Calculated properties

[a mean-field microkinetic model on RPBE//rev-vdW-DF2 (worse than guessing on published processes)] thermal ALD of NiAl on Al-terminated NiAl(100) from Ni(iPr-dad)2, then Al(CH3)2Cl, then H2, doses: 10 Pa for 2 s then 100 Pa for 10 s then 100 Pa for 10 s, with 5 s purges, iPr-dad: 1,4-diisopropyl-1,4-diazabutadiene (remark: this model missed its lab check; the model has no sink for the precursor's carbon, so any that stays limits growth; some by-products' volatility is assumed; saturation is unsure, as dense layers rebuild the surface; no growth of NiAl, with solid C favoured; that may be false, as this functional puts deposition too far uphill): net Al growth per cycle (200 °C) = 0.00 atoms/nm², net Ni growth per cycle (200 °C) = 0.00 atoms/nm²
[a mean-field microkinetic model on r2SCAN+rVV10//rev-vdW-DF2 (worse than guessing on published processes)] thermal ALD of CuAl2 on Al/Cu-terminated θ-CuAl2(101) from Cu(P(CH3)3)(acac), then AlCl3, then H2, doses: 10 Pa for 2 s then 100 Pa for 10 s then 100 Pa for 10 s, with 5 s purges, acac: acetylacetonate (remark: this model missed its lab check; growth from the precursor alone may be false; the precursor already loosens a ligand as it lands; the model has no sink for the precursor's carbon, so any that stays limits growth; saturation is unsure, as dense layers rebuild the surface; no growth of CuAl2, with solid C favoured; that may be false, as this functional puts deposition too far uphill): net Al growth per cycle (200 °C) = -0.0055 atoms/nm², net Cu growth per cycle (200 °C) = 0.00 atoms/nm², net Al growth per cycle (300 °C) = 0.00 atoms/nm², net Cu growth per cycle (300 °C) = 0.021 atoms/nm²
[a mean-field microkinetic model on r2SCAN+rVV10//rev-vdW-DF2 (worse than guessing on published processes)] thermal ALD of Al3Ti on Al-terminated Al3Ti(110) from Ti(N(CH3)2)3Cp, then Al(CH3)3, then H2, doses: 10 Pa for 2 s then 100 Pa for 10 s then 100 Pa for 10 s, with 5 s purges (remark: this model missed its lab check; the model has no sink for the precursor's carbon, so any that stays limits growth; saturation is unsure, as dense layers rebuild the surface; the cycles deposit an excess of the co-reactant's metal, with solid AlN favoured; the co-reactant alone keeps depositing its own metal): net Al growth per cycle (400 °C) = 40 atoms/nm², net Ti growth per cycle (400 °C) = 0.00 atoms/nm²
[a mean-field microkinetic model on r2SCAN+rVV10//rev-vdW-DF2 (worse than guessing on published processes)] thermal ALD of CoAl on Al/Co-terminated CoAl(110) from CoCp2, then AlH(CH3)2, doses: 10 Pa for 2 s then 100 Pa for 10 s, with 5 s purges (remark: this model missed its lab check; the model has no sink for the precursor's carbon, so any that stays limits growth; the slab's lower magnetic state isn't used; no growth of CoAl, with solid C favoured; that may be false, as this functional puts deposition too far uphill; not yet steady): net Al growth per cycle (300 °C) = 0.061 atoms/nm², net Al growth per cycle (400 °C) = 0.023 atoms/nm²
[a mean-field microkinetic model on r2SCAN+rVV10//rev-vdW-DF2 (worse than guessing on published processes)] thermal ALD of Ni2Al3 on Al-terminated Ni2Al3(10-11) from NiCp2, then Al(N(CH3)2)3, then H2, doses: 10 Pa for 2 s then 100 Pa for 10 s then 100 Pa for 10 s, with 5 s purges (remark: this model missed its lab check; the model has no sink for the precursor's carbon, so any that stays limits growth; saturation is unsure, as dense layers rebuild the surface; the cycles deposit an excess of the co-reactant's metal, with solid C favoured): net Al growth per cycle (400 °C) = 1.3 atoms/nm², net Ni growth per cycle (400 °C) = 0.00 atoms/nm²